DFT results

PBEsol run on MgZnGe2Te6 (Pm) (remark: doubtful: the cell and its end members may not have kept one structure) finished: energy of mixing from MgGeTe3 and ZnGeTe3 in the Pm structure = 1.203 meV/atom